Calculated properties

[HSE06] MgSc2Sn [P4/mmm]: lowest zone-centre optic mode frequency (negative when imaginary) = 143.7 cm^-1
[PBEsol] Ta2NbWRu2 [Cmmm], +3% uniaxial strain along [001]: mean atomic volume = 15.9 Å³/atom
[PBEsol] Sr2AgO2I [R-3m], on the lattice of Sr2AgO2Br: computed minimum direct band gap = 2.786 eV
[r2SCAN] Cd3Hg3Se2Te4 [Cm]: d_min(Se–first shell) = 2.663 Å, first-shell Se bond distance (max.) = 2.723 Å